Compound, Symmetry, Method, Magnetization M [μ_B/atom]
CaMg(O2)2, R-3, r²SCAN+rVV10, 0.00